Within rev-vdW-DF2, an ordered monolayer of the carboxylic acid C13H23F3O2 (R-COOH → RCOO* + ½ H2, R = 12,12,12-trifluorododecyl) on clean nickel (111) surface (1-molecule cell, 3.21 molecules/nm²) is found to have a number of gauche defects in the tails of 0 per cell, a mean molecule–substrate bond count of 2 per molecule and a mean d(O_mol–Ni_surf) of 1.94 angstrom. Within rev-vdW-DF2, an ordered monolayer of the amine C18H39N (R-NH2 → RNH2*, R = octadecyl) on clean gold (111) surface (2-molecule cell, 5.49 molecules/nm²) (remark: without the herringbone reconstruction; not every molecule is bonded to the surface) is found to have a number of gauche defects in the tails of 0 per cell, a mean molecule–substrate bond count of 0.5 per molecule and an adsorbate–surface N–Au bond length of 2.36 angstrom. Within rev-vdW-DF2, an ordered monolayer of the carboxylic acid C19H38O2 (R-COOH → RCOO* + H*, R = octadecyl, H* on a surface anion) on bare tetragonal SrTiO3(001), TiO2-ended (4.95 molecules per nm², 3 per cell) is found to have a number of gauche defects in the tails of 0 per cell, a mean molecule–substrate bond count of 1.33 per molecule and a mean d(O_mol–Ti_surf) of 2.01 angstrom. An ordered monolayer of the thiol C6H5F9S (R-SH → RS* + ½ H2, R = 1H,1H,2H,2H-perfluorohexyl) on clean tantalum (110) surface (1-molecule cell, 3.26 molecules/nm²) was studied in rev-vdW-DF2, where its number of gauche defects in the tails equals 0 per cell, its mean molecule–substrate bond count equals 4 per molecule and its mean d(S_mol–Ta_surf) equals 2.59 angstrom. Within rev-vdW-DF2, an ordered monolayer of the alcohol C10H5F17O (R-OH → RO* + ½ H2, R = 1H,1H,2H,2H-perfluorodecyl) on clean copper (100) surface (1-molecule cell, 2.25 molecules/nm²) is found to have a number of gauche defects in the tails of 0 per cell, a mean molecule–substrate bond count of 4 per molecule and a mean d(O_mol–Cu_surf) of 2.19 angstrom. An ordered monolayer of the sulfonic acid C12H26O3S (R-SO3H → RSO3* + H*, R = dodecyl, H* on a surface anion) on uncoated MgO(100) substrate (1-molecule cell, 3.79 molecules/nm²) was studied in rev-vdW-DF2, where its number of gauche defects in the tails equals 0 per cell, its mean molecule–substrate bond count equals 2 per molecule and its mean d(O_mol–Mg_surf) equals 2.08 angstrom. An ordered monolayer of the carboxylic acid C12H22O2 (R-COOH → RCOO* + H*, R = undec-10-enyl, H* on a surface anion) on uncovered (110) surface of TiO2 with the rutile structure (2-molecule cell, 5.23 molecules/nm²) was studied in rev-vdW-DF2 (remark: sensitive to the slab's thickness; not every molecule is bonded to the surface; protons moved, so the layer isn't quite the equation's product), where its number of gauche defects in the tails equals 0 per cell, its mean molecule–substrate bond count equals 1 per molecule and its mean d(O_mol–Ti_surf) equals 2.06 angstrom. An ordered monolayer of the phosphonic acid C18H39O3P (R-PO(OH)2 → RPO3H* + ½ H2, R = octadecyl) on bare Nb(110) (3.72 molecules per nm², 2 per cell) was studied in rev-vdW-DF2, where its number of gauche defects in the tails equals 0 per cell, its mean molecule–substrate bond count equals 3 per molecule and its mean d(O_mol–Nb_surf) equals 2.26 angstrom. An ordered monolayer of the phosphonic acid C18H39O3P (R-PO(OH)2 → RPO3H* + H*, R = octadecyl, H* on a surface anion) on uncoated GaN(10-10) substrate (2-molecule cell, 2.43 molecules/nm²) was studied in rev-vdW-DF2 (remark: protons moved, so the layer isn't quite the equation's product), where its number of gauche defects in the tails equals 0 per cell, its mean molecule–substrate bond count equals 2 per molecule and its mean d(O_mol–Ga_surf) equals 1.85 angstrom. An ordered monolayer of the alcohol C8H18O (R-OH → RO* + ½ H2, R = octyl) on bare Rh(111) (4.02 molecules per nm², 1 per cell) was studied in rev-vdW-DF2, where its number of gauche defects in the tails equals 0 per cell, its mean molecule–substrate bond count equals 3 per molecule and its mean d(O_mol–Rh_surf) equals 2.14 angstrom. An ordered monolayer of the phosphonic acid C4H11O3P (R-PO(OH)2 → RPO3H* + ½ H2, R = butyl) on bare Re(0001) (4.36 molecules per nm², 2 per cell) was studied in rev-vdW-DF2, where its number of gauche defects in the tails equals 0 per cell, its mean molecule–substrate bond count equals 3 per molecule and its mean d(O_mol–Re_surf) equals 2.28 angstrom. Within rev-vdW-DF2, an ordered monolayer of the silanetriol C10H7F17O3Si (O-H* + R-Si(OH)3 → O-Si(OH)2R* + H2O, R = 1H,1H,2H,2H-perfluorodecyl) on hydroxylated wurtzite ZnO(0001), with 5.6 bridging OH per nm² (3.7 molecules per nm², 2 per cell) (remark: the polar slab has an unscreened field; the silanes aren't cross-linked; protons moved, so the layer isn't quite the equation's product; includes a rearrangement of the surface) is found to have a number of gauche defects in the tails of 0 per cell, a mean molecule–substrate bond count of 2.5 per molecule, a mean d(Si_mol–O_surf) of 1.63 angstrom and a mean d(O_mol–Zn_surf) of 2.05 angstrom. An ordered monolayer of the phosphonic acid C4H11O3P (R-PO(OH)2 → RPO3H* + ½ H2, R = butyl) on bare ZrN(100) (3.18 molecules per nm², 1 per cell) was studied in rev-vdW-DF2, where its number of gauche defects in the tails equals 0 per cell, its mean molecule–substrate bond count equals 2 per molecule and its mean d(O_mol–Zr_surf) equals 2.22 angstrom. An ordered monolayer of the carboxylic acid C11H5F17O2 (R-COOH → RCOO* + ½ H2, R = 1H,1H,2H,2H-perfluorodecyl) on uncoated NiAl(110) substrate (2-molecule cell, 3.46 molecules/nm²) was studied in rev-vdW-DF2, where its number of gauche defects in the tails equals 1 per cell, its mean molecule–substrate bond count equals 2 per molecule and its mean d(O_mol–Al_surf) equals 1.90 angstrom. An ordered monolayer of the carboxylic acid C12H22O2 (R-COOH → RCOO* + ½ H2, R = undec-10-enyl) on clean cobalt (0001) surface (2-molecule cell, 5.44 molecules/nm²) was studied in rev-vdW-DF2, where its number of gauche defects in the tails equals 0 per cell, its mean molecule–substrate bond count equals 2 per molecule and its mean d(O_mol–Co_surf) equals 1.98 angstrom. Within rev-vdW-DF2, an ordered monolayer of the phosphonic acid C18H39O3P (R-PO(OH)2 → RPO3* + H2, R = octadecyl) on clean iridium (111) surface (1-molecule cell, 3.93 molecules/nm²) is found to have a number of gauche defects in the tails of 0 per cell, a mean molecule–substrate bond count of 3 per molecule and a mean d(O_mol–Ir_surf) of 2.07 angstrom. An ordered monolayer of the alcohol C4H10O (R-OH → RO* + H*, R = butyl, H* on a surface anion) on pristine (010) surface of β-Ga2O3 (3-molecule cell, 4.37 molecules/nm²) was studied in rev-vdW-DF2 (remark: includes a rearrangement of the surface), where its number of gauche defects in the tails equals 0 per cell, its mean molecule–substrate bond count equals 1.67 per molecule and its mean d(O_mol–Ga_surf) equals 1.98 angstrom. Within rev-vdW-DF2, an ordered monolayer of the thiol C11H25NS (R-SH → RS* + ½ H2, R = 11-aminoundecyl) on clean platinum (111) surface (2-molecule cell, 4.28 molecules/nm²) is found to have a number of gauche defects in the tails of 0 per cell, a mean molecule–substrate bond count of 2 per molecule and a mean d(S_mol–Pt_surf) of 2.32 angstrom. An ordered monolayer of the sulfonic acid C18H38O3S (R-SO3H → RSO3* + ½ H2, R = octadecyl) on clean silver (111) surface (1-molecule cell, 4.63 molecules/nm²) was studied in rev-vdW-DF2, where its number of gauche defects in the tails equals 0 per cell, its mean molecule–substrate bond count equals 3 per molecule and its mean d(O_mol–Ag_surf) equals 2.32 angstrom. An ordered monolayer of the phosphonic acid C10H6F17O3P (R-PO(OH)2 → RPO3H* + H*, R = 1H,1H,2H,2H-perfluorodecyl, H* on a surface anion) on bare m-ZrO2(001) surface (1-molecule cell, 1.86 molecules/nm²) was studied in rev-vdW-DF2 (remark: protons moved, so the layer isn't quite the equation's product; includes a rearrangement of the surface; the reference surface relaxed to a lower form), where its number of gauche defects in the tails equals 0 per cell, its mean molecule–substrate bond count equals 4 per molecule and its mean d(O_mol–Zr_surf) equals 2.25 angstrom. Within rev-vdW-DF2, an ordered monolayer of the alcohol C8H18O (R-OH → RO* + H*, R = octyl, H* on a surface anion) on hexagonal La2O3, clean (0001) surface (2-molecule cell, 4.99 molecules/nm²) (remark: includes a rearrangement of the surface) is found to have a number of gauche defects in the tails of 0 per cell, a mean molecule–substrate bond count of 3 per molecule and a mean d(O_mol–La_surf) of 2.63 angstrom. An ordered monolayer of the thiol C8H18S (R-SH → RS* + H*, R = octyl, H* on a surface anion) on bare RuO2(110) (5.1 molecules per nm², 2 per cell) was studied in rev-vdW-DF2 (remark: r2SCAN+rVV10's magnetism here may be an artefact; a packing that reacted further is lower, so the layer may not last; without spin, though the layer may be magnetic), where its number of gauche defects in the tails equals 0 per cell, its mean molecule–substrate bond count equals 1 per molecule and its mean d(S_mol–Ru_surf) equals 2.32 angstrom. An ordered monolayer of the carboxylic acid C12H24O3 (R-COOH → RCOO* + H*, R = 11-hydroxyundecyl, H* on a surface anion) on uncovered (110) surface of SnO2 with the rutile structure (1-molecule cell, 2.33 molecules/nm²) was studied in rev-vdW-DF2 (remark: sensitive to the slab's thickness), where its number of gauche defects in the tails equals 0 per cell, its mean molecule–substrate bond count equals 2 per molecule and its mean d(O_mol–Sn_surf) equals 2.17 angstrom. Within rev-vdW-DF2, an ordered monolayer of the sulfonic acid C18H38O3S (R-SO3H → RSO3* + ½ H2, R = octadecyl) on bare Al(111) (4.15 molecules per nm², 2 per cell) is found to have a number of gauche defects in the tails of 0 per cell, a mean molecule–substrate bond count of 2 per molecule and a mean d(O_mol–Al_surf) of 1.96 angstrom. An ordered monolayer of the phosphonic acid C8H19O3P (R-PO(OH)2 → RPO3H* + H*, R = octyl, H* on a surface anion) on uncovered (110) surface of GeO2 with the rutile structure (3-molecule cell, 4.2 molecules/nm²) was studied in rev-vdW-DF2 (remark: sensitive to the slab's thickness; not every molecule is bonded to the surface; a proton has passed between the heads, so the equation gives their average form), where its number of gauche defects in the tails equals 0 per cell, its mean molecule–substrate bond count equals 1.33 per molecule and its mean d(O_mol–Ge_surf) equals 1.94 angstrom.